DFT results

compound & space group & system & theory & result \\
\hline
Zr$_{2}$Pd$_{2}$Ag & I4/mmm & - & DFT-r2SCAN & modulus of rigidity 49 GPa; Young's modulus of elasticity 132 GPa \\
Pd$_{7}$Ag$_{6}$ (10-17) surface & R-3m & - & DFT-r2SCAN & surface energy γ 1.23 J/m2 \\
15R-zinc sulphide (11-23) surface & - & - & DFT-r2SCAN & surface energy γ 0.67 J/m2 \\
BaGeO3 & P212121 & interstitial Mg & r2SCAN, against HSE06's band edges & donor ionization energy ΔE$_{D}$ from the conduction band edge 1.17 eV; ionization energy of the deepest defect level, measured from the nearer band edge 1.17 eV \\
CuScS$_{2}$ & P3m1 & - & r2SCAN+rVV10 & magnetization M 0.00 μB per atom \\
Fe$_{3}$CoNi$_{6}$ & P2$_{1}$/m & - & DFT-r2SCAN & E$_{f}$ -0.08 eV per atom \\
CaPb$_{3}$Te$_{4}$ & R-3m & - & DFT-r2SCAN & modulus of rigidity 25 GPa; Young's modulus of elasticity 63 GPa \\
CsSbTeO6 & Imma & neutral O vacancy & r2SCAN with the RPA's correction & RPA-corrected oxygen vacancy formation energy 2.81 eV \\
BaB$_{4}$Se$_{7}$ & Pmn2$_{1}$ & - & the study of doping limits (r2SCAN, against HSE06's band edges) & depth of the n-type pinning level below the bottom of the conduction band 1.44 eV; E$_{pin}$(p-type) − E$_{VBM}$ -0.21 eV; larger of the n-type and p-type doping limits 1.44 eV \\
Li2Sn2Se3 & P21/c & - & r2SCAN+rVV10 & volume 24.4 Å^3/atom \\
L12 LaPd$_{3}$ (211) surface & - & - & DFT-r2SCAN & vacuum work function 3.44 eV \\
tetragonal double perovskite Sr$_{2}$GaSbO$_{6}$ & - & - & DFT-r2SCAN & volume 12.2 Å^3/atom \\
YCoGa$_{5}$ & P4/mmm & - & DFT-r2SCAN & ρ$_{calc}$ 6.96 g/cm^3; decomposition energy ΔE$_{d}$ (compound minus competing phases) -1 meV/atom; E$_{coh}$ 3.74 eV per atom; electronic density of states at the Fermi level N(E$_{F}$) 0.26 per eV per atom \\
HfTa$_{2}$Si$_{6}$ & C222 & - & DFT-r2SCAN & volume 14.9 Å^3/atom \\
Fe7Si4O16 & P-1 & - & r2SCAN+U & ρ$_{calc}$ 4.21 g/cm^3; decomposition energy ΔE$_{d}$ (compound minus competing phases) 43 meV/atom; electronic density of states at the Fermi level N(E$_{F}$) 0.31 per eV per atom \\
TiV$_{3}$Al$_{2}$C$_{2}$ & P3m1 & - & DFT-r2SCAN & ρ$_{calc}$ 4.72 g/cm^3; decomposition energy ΔE$_{d}$ (compound minus competing phases) 5 meV/atom; E$_{coh}$ 5.77 eV per atom; electronic density of states at the Fermi level N(E$_{F}$) 0.52 per eV per atom \\